Computed values

Q: What does r²SCAN+rVV10 give for the reaction O-H* + Mo(MeCp)(CO)2(NO) → O-Mo(CO)2(NO)* + MeCpH (Mo(MeCp)(CO)2(NO) = dicarbonyl(methylcyclopentadienyl)(nitrosyl)molybdenum) at a full inhibitor layer of bis(dimethylamino)dimethylsilane (bound by SiMe2(NMe2)2 + H* → SiC4H12N* + C2H7N; 1.8 per nm²), less one molecule per cell, on amorphous Al2O3 with 7.2 OH/nm² (1.11 nm² periodic slab model) (remark: not checked against measurements; one patch of a glass that a learned potential made; the slab has a lower form)?
A: The transition-state energy (relative to the separated reactants) is 0.44 eV, the activation barrier (from the adsorbed state) is 1.51 eV, the shift of the transition-state energy by the inhibitor (inhibited less uninhibited surface, each at its best site) is 0.26 eV, the reaction energy (from the separated reactants to the adsorbed products) is 0.14 eV and the reaction energy (from the separated reactants to the separated products) is 0.66 eV.

Task: estimate the ωB97M-V without VV10//ωB97X-D3(BJ) result for gaseous SnMe3(SMe) (name: (methanethiolato)trimethyltin) (remark: not checked against measurements).
Answer: mean static electronic polarizability 17.0 Å³

Q: What does r²SCAN with a full core hole give for an O atom (neighbours In at 2.05 Å (which has 5 O), In at 2.09 Å (5 O), In at 2.18 Å (6 O); 2.54 Å from the defect) at an O vacancy (charge 0; the missing O was bonded to 4 In; nearest metals In at 1.9 Å, In at 2.1 Å, In at 2.2 Å, In at 2.4 Å and Zn at 3.5 Å) in amorphous indium zinc oxide with an atomic In:Zn ratio of 1:1 (remark: such values missed their lab check; a learned potential made the glass; it may ionize in a larger cell)?
A: The shift of the onset of the O K-edge absorption (relative to the same atom without the defect) is -0.38 eV and the shift of the centroid of the O K-edge absorption (relative to the same atom without the defect) is -0.27 eV.

Q: What does transition-state theory on r²SCAN+rVV10 give for the reaction MoCl5 → MoCl4* + Cl* at a full inhibitor layer of (dimethylamino)trimethylsilane (bound by SiMe3(NMe2) → SiC5H14N* + ½ H2; 2.0 per nm²), less one molecule per cell, on clean Mo(110) surface (lateral cell area 1.54 nm², under 10 Pa of gas) (remark: not checked against measurements; an upper limit; with estimated vibrations)?
A: The log10 of the net rate per site in s⁻¹, ignoring competing reactions (250 °C) is 4.1, the log10 of the net rate per site in s⁻¹, ignoring competing reactions (400 °C) is 4.1 and the log10 of the net rate per site in s⁻¹, ignoring competing reactions (550 °C) is 4.0.

Task: estimate the PBE0-D3(BJ)//ωB97X-D3(BJ) result for the gas-phase dissociative electron attachment e⁻ + Zr(NMe2)(OH)2 → Zr(OH)2 + NMe2⁻ (remark: not checked against measurements; a ground state's spin is unsure).
Answer: thermochemical threshold energy at 0 K 3.53 eV

Q: What does r²SCAN-D4//ωB97X-D3(BJ) give for the gas-phase dissociative ionization e⁻ + InCl2(OSiMe3) → InCl2 + OSiMe3⁺ (rearranged) + 2 e⁻ (remark: not checked against measurements)?
A: The thermochemical threshold energy at 0 K is 9.60 eV.

Q: What does HSE06-D3(BJ)//r²SCAN+rVV10 give for the reaction AsH3 → AsH2* + H* (opening one of the surface's Si-Si bonds) on Cl-terminated Si(100)-(2×1), one Cl per surface dimer atom (1.18 nm² periodic slab model) (remark: r2SCAN+rVV10 missed its lab check on barriers)?
A: The activation barrier (from the adsorbed state) is 1.93 eV and the transition-state energy (relative to the separated reactants) is 1.73 eV.

Q: What does r²SCAN+rVV10 give for the reaction Si-H* + RuO4 → Si-(RuO4·H)* on 4H-SiC(0001), with one H on each top Si atom (0.98 nm² cell) (remark: not checked against measurements; on the hexagonally stacked one of this polytype's two terraces)?
A: The reaction energy (from the separated reactants to the adsorbed products) is -3.00 eV.

Task: estimate the DFT-r2SCAN result for the intrinsic stacking fault (ISF) on (111) in cadmium(II) telluride [F-43m, No. 216] (2% biaxial compressive strain in the plane, periodic repeat of 42 Å) (remark: not checked against measurements).
Answer: calculated band gap without the fault 1.162 eV

Q: What does DFT-r2SCAN give for Au segregated at the Σ5 (210)[001] symmetric tilt grain boundary in fcc Cu (1 solute atom per 0.86 nm²) (remark: this method missed its lab check)?
A: The segregation energy from a substitutional site in bulk Cu (negative if bound) (most stable site) is -0.61 eV.

Q: What does r²SCAN + Landauer transport give for substitutional Sn (on Si) at the (011) twin interface in Strukturbericht C54 TiSi2 (3.53 nm⁻² solute, setting a < b < c) (remark: this method missed its lab check on pure metals' clean boundaries; may not be converged)?
A: The specific resistance added to the clean boundary's is 0.171 fΩ m², the specific resistance is 0.998 fΩ m², the mean electron reflection probability is 37.9 % and the Landauer conductance per area is 0.3798 ×10¹⁵ S/m².

Task: estimate the RPBE//rev-vdW-DF2 result for the dissociation of adsorbed Al(CH3)Cl into adsorbed AlCl and CH3 on the Al-terminated Al3Ti(110) surface (remark: this method puts whole depositions too far uphill).
Answer: reaction energy (each species adsorbed separately) 0.41 eV

Task: estimate the r²SCAN+rVV10//rev-vdW-DF2 result for the reaction Rh(acac)3(g) + 9/2 N2H4(g) → Rh(s) + 9 HCN(g) + 6 CO(g) + 15 H2(g) (acac: acetylacetonate) (remark: this method missed its lab check, putting depositions too far uphill).
Answer: electronic reaction energy 22.83 eV, reaction free energy with each gas at 1 bar (200 °C) 1.90 eV, reaction free energy with each gas at 1 bar (300 °C) -1.56 eV and reaction free energy with each gas at 1 bar (400 °C) -5.06 eV

Task: estimate the DFT-HSE06 result for ZrAl3-type Pd3Tl [I4/mmm, No. 139] (r2SCAN-relaxed structure).
Answer: product ρλ of resistivity and mean free path (constant mean free path, along a) 34.5 ×10⁻¹⁶ Ω m², product ρλ of resistivity and mean free path (constant mean free path, along c) 37.3 ×10⁻¹⁶ Ω m² and product ρλ of resistivity and mean free path (constant mean free path, from the conductivity's mean over directions) 35.4 ×10⁻¹⁶ Ω m²

Task: estimate the DFT-r2SCAN result for a copper-on-hafnium substitution (CuHf) in baddeleyite-type hafnium dioxide (spin magnetic moments of 1 and 2 μB in charge states 0 and -1, respectively, metastable in charge state -1) (remark: the same atoms are lower as another defect; this method missed its lab check).
Answer: transition level above valence band (0/-1) 0.32 eV and transition level below conduction band (0/-1) 4.27 eV

Q: What does r²SCAN+rVV10 give for the reaction SiH3(NSi2H6) → SiH2(NSi2H6)* + H* at a full inhibitor layer of (dimethylamino)trimethylsilane (bound by SiMe3(NMe2) → SiC5H14N* + ½ H2; 2.0 per nm²), less one molecule per cell, on clean W(110) surface (1.48 nm² periodic slab model)?
A: The reacting Si-H distance at the transition state is 2.05 Å, the reacting Si-W distance at the transition state is 2.51 Å and the reacting H-W distance at the transition state is 1.78 Å.